Q: What does r2SCAN give for tetragonal Mn$_2$LaGe$_2$ (space group I4/mmm, No. 139)?
A: The electrons per atom (filled shells, La 5d) is 2.2, the band centre from the Fermi level (filled shells, La 5d) is -2.69 eV, the electrons per atom (filled shells, La 4f) is 0.2, the band centre from the Fermi level (filled shells, La 4f) is -1.73 eV, the electrons per atom (filled shells, Mn 3d) is 5.6 and the band centre from the Fermi level (filled shells, Mn 3d) is -3.22 eV.